Computed values

When a C dangling bond (backed by three Si, a C adatom over a second-layer C) near the interface of nitrided SiO2 on the polar faces of 4H-SiC (0.4 Å into the amorphous SiO2 from interface 1, the Si face, (0001), of 4H-SiC against nitrided SiO2) is calculated with HSE06 hybrid DFT (remark: one site in one model; this method missed its lab check), the +1/0 trap level above the valence band edge of 4H-SiC is 2.53 eV, the thermodynamic charge-transition level ε(+1/0) below the conduction-band minimum of 4H-SiC is 0.61 eV, the (+1/0) charge transition level above the VBM of amorphous SiO2 is 5.09 eV and the EC − Et (+1/0, a-SiO2) is 2.39 eV.